DFT results

r2SCAN+rVV10 predicts that the (100) facet of tolovkite (IrSbS) in P213 has an ionization potential of 5.15 eV.

r2SCAN meta-GGA gives the (10-10) facet of hexagonal Ti3RhC2 in P63/mmc a surface energy σ of 2.14 J m-2.

the Bethe-Salpeter equation for an X-ray absorption spectrum (on r2SCAN's bands) predicts that tetragonal Cu2CdO4 in I41/a has a BSE absorption cross-section at the first O K-edge peak of 2.90 Mb.

Boltzmann equation in the hybrid HSE06 predicts that orthorhombic La2GaP in Cmcm (remark: without scattering by electrons; metallic, and in good metals electrons carry most of the heat; the lattice part leaves out scattering by electrons, so may be too high) has a Wiedemann–Franz estimate of the electron thermal conductivity in r2SCAN at 300 K of 8.30 W m-1 K-1, a κ_L anisotropy (max/min) at 300 K from the HSE06 phonon BTE of 2.32, a LTC in the most thermally resistive direction at 300 K from the phonon Boltzmann equation at the HSE06 level of 2.23 W m-1 K-1, an average lattice thermal conductivity at 300 K from the Boltzmann transport equation (HSE06) of 3.94 W m-1 K-1 and a κ_l,avg (HSE06, T = 300 K, grain size 20 nm) of 1.65 W m-1 K-1.

HSEsol, of the electrons alone, at long wavelengths gives monoclinic RbNb2PSe10 in Pc a birefringence Δn of 0.574 and a n of 2.480.

r2SCAN+U gives TbCrO4 in I41/a a bulk elastic modulus of 160 GPa.

r2SCAN meta-GGA predicts that orthorhombic Y3Ge7 in Cmmm has a width of the photon-energy interval showing hyperbolic behaviour of 0.00 eV, a CIELAB chroma C*_ab of 6, a lightness L* of 83, an a* value of 0.00, a CIELAB b* of 6 and a lowest of the three principal plasma energies of 2.73 eV.

r2SCAN meta-GGA predicts that tetragonal Ti4ZnGa5 in P4/m has a shear modulus G of 81 GPa and an elastic modulus (E) of 199 GPa.

r2SCAN meta-GGA gives rock-salt InN in Fm-3m a formation energy of 0.07 eV per atom. When InN (P63mc) is measured, the formation enthalpy is -4.8 kcal/mol, or -0.104 eV/atom (298 K).

HSE06 hybrid DFT predicts that orthorhombic MgCd2S3 in Cmc21 has a static ε_r of 7.8.

HSE06 hybrid DFT predicts that monoclinic KPbBP2O8 in Cc has a computed bandgap of 6.13 eV.

r2SCAN meta-GGA predicts that the (132) surface of Cu6Sn5 in C2/c has a workfunction of 4.45 eV.

HSE06 hybrid DFT gives triclinic Mg2V2O7 in P-1 a computed bandgap of 4.32 eV.

r2SCAN+D4 gives Bi(HSeO3)(SeO3) in Cc a computed bandgap of 4.11 eV.

DFT (PBEsol) gives rhombohedral La2ON in R-3m a shear modulus G of 68 GPa and an elastic modulus (E) of 176 GPa.

r2SCAN+DMFT at 600 K with J = 0.9 eV and a fixed double counting predicts that monoclinic MnRuGe in C2/m (j: 0.9, double counting: fixed, bands: r2scan, kelvin: 600) has a sensitivity of the electrical resistivity to a factor-of-ten decrease in the assumed scattering rate of 7 %, a S²σ (paramagnetic, DMFT, T = 600 K) of 0.1 μW/(cm K²) and a κ_e(600 K) from paramagnetic DMFT of 10.0 W m-1 K-1.